DFT results

WC run on Ir10CoAu [C2/m, monoclinic] (remark: doubtful: it includes the strain energy of another functional's geometry) finished: formation energy = 0.2 eV atom⁻¹
DFT-HSE06 run on Pd8Si2P [C2/m, monoclinic] (remark: doubtful: it includes the strain energy of another functional's geometry) finished: formation energy = -0.7 eV atom⁻¹